Calculated properties

HSE06 predicts that tetragonal W5Si3 (under an applied pressure of 6 GPa) has a density of states within about 0.4 eV of the Fermi level of 0.423 states/eV per atom.
HSE06 gives Zr3IrCoNiAl3 in P-6 a density of states within about 0.4 eV of the Fermi level of 0.327 states/eV per atom.
EV93 gives Cu2SnTe3 in Cc (Cc configuration) a density of states within about 0.4 eV of the Fermi level of 0.198 states/eV per atom.
r2SCAN-L predicts that HfTi2Zn2Al2 in P2/m has a density of states within about 0.4 eV of the Fermi level of 0.719 states/eV per atom.
PBEsol gives SrMnRhAs2 in F222 a density of states within about 0.4 eV of the Fermi level of 0.593 states/eV per atom and a largest spin moment on one atom of 2.274 μB.
PBEsol predicts that V10CuAu in C2/m (+1.5% shear strain between [010] and [100]) has a density of states within about 0.4 eV of the Fermi level of 1.075 states/eV per atom, an energy relative to the unstrained cell of 0.701 meV/atom and a shear stress of 1.129 GPa.
r2SCAN+rVV10 predicts that Ta5Si2C7 in R3m has a density of states within about 0.4 eV of the Fermi level of 0.568 states/eV per atom.
PBEsol+SOC predicts that Fe6AlGaSi4 in P6/mmm has a density of states within about 0.4 eV of the Fermi level of 0.614 states/eV per atom, a largest spin moment on one atom of 1.509 μB and a largest orbital moment on one atom, in size of 0.052 μB.
PBEsol gives HfTiTa2Si8 in P2 a density of states within about 0.4 eV of the Fermi level of 0.272 states/eV per atom.
r2SCAN gives ordered Zr0.5Ti0.5Si2 in P-1 a density of states within about 0.4 eV of the Fermi level of 0.268 states/eV per atom.
LDA gives Ba5Ga5Sn in P-6m2 (ε_biax = +2.4% in the (0001) plane, all other strains zero) a density of states within about 0.4 eV of the Fermi level of 0.396 states/eV per atom.
PBEsol predicts that Ba3ScSn2O9 in P-3m1 has a density of states within about 0.4 eV of the Fermi level of 0.611 states/eV per atom.
r2SCAN-L gives ordered NiSe1.5S0.5 in C2/m (+1.5% (010) biaxial strain) a density of states within about 0.4 eV of the Fermi level of 0.473 states/eV per atom.
GFN1-xTB (tight binding) predicts that Si2CGe in Cmm2 (+1% uniaxial strain along [001]) has a density of states within about 0.4 eV of the Fermi level of 0.058 states/eV per atom.
BLYP predicts that YNi4B in P6/mmm (+1% biaxial strain in the (0001) plane) has a density of states within about 0.4 eV of the Fermi level of 0.585 states/eV per atom.
TM gives Bi5SnS5 in C2/m a density of states within about 0.4 eV of the Fermi level of 0.400 states/eV per atom.
HSE12s predicts that HfAlNbN3 in P3m1 has a density of states within about 0.4 eV of the Fermi level of 0.153 states/eV per atom.
PBEsol gives Pt2CoRu5Al8 in I4/mmm (-1% (100) biaxial strain) a density of states within about 0.4 eV of the Fermi level of 0.511 states/eV per atom, an energy relative to the unstrained cell of 3.665 meV/atom and a mean in-plane stress, positive in tension of -4.466 GPa.
PBEsol gives NbW in P4/nmm a density of states within about 0.4 eV of the Fermi level of 0.649 states/eV per atom.
r2SCAN gives ordered Zr0.75Ti0.25Sb in P-3m1 a density of states within about 0.4 eV of the Fermi level of 0.563 states/eV per atom and an energy relative to the P3m1 order of 2.606 meV/atom.
PBEsol predicts that RuPtAl2 in Fmm2 has a density of states within about 0.4 eV of the Fermi level of 0.245 states/eV per atom and an energy relative to the P4/mmm order with 67% unlike pairs of 28.64 meV/atom.
LDA predicts that TaSeS in R3m (R3m order with 15% unlike pairs) has a density of states within about 0.4 eV of the Fermi level of 0.666 states/eV per atom.
r2SCAN gives Os9O10 in P-1 a density of states within about 0.4 eV of the Fermi level of 0.584 states/eV per atom.
MGGAC gives HfZrCu2Ga2 in P-6m2 (P-6m2 ordering, 50% unlike pairs) a density of states within about 0.4 eV of the Fermi level of 0.613 states/eV per atom.